DFT results

SevenNet-0 (machine-learned potential) predicts that V4RhAu3 [I4/mmm] (remark: without LO-TO splitting) has a highest zone-center phonon frequency of 188 cm-1.
rMS-RPBEl gives MoGeO₂ [R-3m, no. 166] (uniaxial strain ∥ [11-20]: -3%, transverse dimensions constant) (remark: doubtful) a density of states within about 0.2 eV of the Fermi level of 0.321 states/eV per atom.
PBEsol predicts that Sn₃CdCaO₈ [Cm, no. 8] has a lowest optical phonon at the zone centre (negative if imaginary) of 103.8 cm⁻¹, a mean electronic relative permittivity of 4.115 and a long-wavelength refractive index (mean over directions) of 2.029.
LAK gives Cd₄Mg₂TeSSe₄ [C2/m, no. 12] (-1.5% (001) biaxial strain) a calculated smallest direct gap of 0.411 eV.
r²SCAN predicts that NbFe2 [I4/mmm] has a lowest optical phonon at the zone centre (negative if imaginary) of 195.2 cm⁻¹.
PBEsol predicts that Co₂Gd₂SiGe₅ [Amm2, no. 38] has a formation energy of -0.6 eV/atom.
MACE-MPA-0 (machine-learned potential) gives VZrN [P3m1, no. 156] a formation energy of -0.9 eV/atom.
vdW-DF-cx gives PdNbGe [I4/mmm, no. 139] a formation energy of -0.5 eV/atom.
SCAN predicts that SrAu3Ga2 [P6/mmm] has a density of states within about 0.2 eV of the Fermi level of 0.385 states/eV per atom.
PBEsol gives AlZn₂Au₃ [Cmmm, no. 65] (pressurized to 7.5 GPa) (remark: without LO-TO splitting) a highest zone-center phonon frequency of 282 cm-1.
PET-OMAD-S (machine-learned potential) predicts that RhMo [P4/mmm, no. 123] has a shear modulus (Hill average) of 141.9 GPa, a Young's modulus (Hill average) of 361.1 GPa, an energy relative to the Pmma structure of 27.03 meV/atom, a Poisson's ratio (Hill average) of 0.272, a longitudinal speed of sound in a polycrystal of 6.251 km/s and a transverse speed of sound in a polycrystal of 3.498 km/s.
r2SCAN+SOC predicts that NiPt₂Fe [P4/mmm, no. 123] has a density of states within about 0.2 eV of the Fermi level of 0.589 states/eV per atom, a largest spin moment on one atom of 3.433 μB and a largest orbital moment on one atom, in size of 0.070 μB.